Calculated properties

According to DFT (PBEsol), Ir₂Si [Pnma] has a bulk elastic modulus of 309 GPa.
At the r2SCAN+rVV10 level, Co4Ni3 [P63/m] shows a bulk elastic modulus of 232 GPa.
At the r2SCAN meta-GGA level, Zr5BSb3 [P63/mcm] shows a bulk elastic modulus of 125 GPa.
According to r2SCAN meta-GGA, BaNb5O8 [P4/m] has a bulk elastic modulus of 187 GPa.
At the r2SCAN meta-GGA level, Ruddlesden-Popper Sr2TiO4 [I4/mmm] shows a bulk elastic modulus of 139 GPa.
According to r2SCAN+rVV10, Ta₁₂WO₃₃ [C2] has a bulk elastic modulus of 192 GPa.
According to r2SCAN meta-GGA, Ta₂MnFe₃ [P6₃/mmc] has a bulk elastic modulus of 182 GPa.
At the r2SCAN+rVV10 level, Y₅Co₅Ga [Cmcm] shows a bulk elastic modulus of 81 GPa.
At the r2SCAN+D4 level, Nb₂SbS₁₀ [P2₁2₁2] shows a bulk elastic modulus of 12 GPa.
According to r2SCAN+rVV10, Sb₂Te₂S [R3̄m] has a bulk elastic modulus of 32 GPa.
According to r2SCAN meta-GGA, Rb2Li2SiO4 [P-1] has a bulk elastic modulus of 52 GPa.
At the r2SCAN+rVV10 level, Fe₂Zn [P3̄m1] shows a bulk elastic modulus of 153 GPa.
At the r2SCAN meta-GGA level, Mg₂Au₆Ga [P4₂/mnm] shows a bulk elastic modulus of 119 GPa.
According to r2SCAN meta-GGA, ordered Ga₀.₂Al₀.₈Sb [Imm2] has a bulk elastic modulus of 55 GPa.
According to r2SCAN+U, Fe9Ga7O24 [P1] has a bulk elastic modulus of 192 GPa.
According to r2SCAN meta-GGA, UMn [I2₁3] has a bulk elastic modulus of 65 GPa.
According to r2SCAN meta-GGA, ScAlB₃ [Cmcm] has a bulk elastic modulus of 189 GPa.
At the r2SCAN+rVV10 level, ThTa₂O₇ [C2/m] shows a bulk elastic modulus of 193 GPa.
According to r2SCAN+rVV10, NaBaSn₂ [Pnma] has a bulk elastic modulus of 28 GPa.
At the r2SCAN meta-GGA level, NpRu₆Al₅ [Cmmm] shows a bulk elastic modulus of 211 GPa.
At the r2SCAN meta-GGA level, DyCuGe [P6₃mc] shows a bulk elastic modulus of 92 GPa.
According to r2SCAN+U, Cu₃MgFe₂O₈ [C2/m] has a bulk elastic modulus of 184 GPa.
At the r2SCAN meta-GGA level, Ti₂Mo₂C₃ [C2/m] shows a bulk elastic modulus of 238 GPa.
At the r2SCAN meta-GGA level, schafarzikite-type MgSb₂O₄ shows a bulk elastic modulus of 57 GPa.